{"compound": "m-HfO2", "system": "Ca(Hf)-W(Hf) complex, charge -1, spin 1/2, about C1 symmetry, nucleus: Ca with 7 O at 2.20 to 2.41 Å, part of the defect, 3.28 Å from the atom with the most spin", "method": "DD-PBE0 on HSE06 geometries", "eQV_zz/h for ⁴³Ca [MHz]": -1.87, "spin density integrated over the atom's Voronoi cell [electrons]": 0.001}
{"compound": "sapphire (Al2O3)", "system": "Ca(Al)-V(Al) complex, charge -3, spin 1/2, about C1 symmetry, nucleus: Ca with 6 O at 2.07 to 2.35 Å, part of the defect, 2.07 Å from the atom with the most spin", "method": "r2SCAN on HSE06 geometries", "eQV_zz/h for ⁴³Ca [MHz]": -3.96, "spin density integrated over the atom's Voronoi cell [electrons]": 0.015}